We ran rev-vdW-DF2 on the band of the antisymmetric C-H stretch of CH3 bonded to Ga (4 modes per cell) at the reacting site after the step O-H* + GaMe3 → O-GaMe2* + CH4 on α-cristobalite SiO2(101) with 4.9 single silanols per nm² (1.6 nm² cell) (remark: such values missed their lab check in r2SCAN+rVV10; the product may have lower forms) and found that its intensity-weighted ⟨ν̃_harm⟩ is 3034 1/cm.